First-principles data

## EuAl2Te4 (space group I422, No. 97)
DFT (r2SCAN) results
maximum local magnetic moment: 6.98 Bohr magnetons
saturation magnetization: 0.00 T
magnetic energy difference ΔE = E_other − EFM (lowest-energy other order): -2 meV per magnetic atom

## Fe2GeSe5 (space group C2, No. 5)
BEEF-vdW results
maximum local magnetic moment: 3.12 Bohr magnetons
saturation magnetization: 0.00 T
magnetic energy difference ΔE = E_other − EFM (lowest-energy other order): -415 meV per magnetic atom

## Ta3NbCoOs3 (space group R-3m, No. 166)
DFT (r2SCAN) results
maximum local magnetic moment: 1.79 Bohr magnetons
saturation magnetization: 0.00 T
spin polarization ratio at the Fermi energy (absolute value): 0.0 %
magnetic energy difference ΔE = E_other − EFM (lowest-energy other order): -9 meV per magnetic atom

## Cu(NO3)2 (space group C2/c, No. 15)
DFT-PBEsol results
maximum local magnetic moment: 0.50 Bohr magnetons
saturation magnetization: 0.00 T
magnetic energy difference ΔE = E_other − EFM (lowest-energy other order): -65 meV per magnetic atom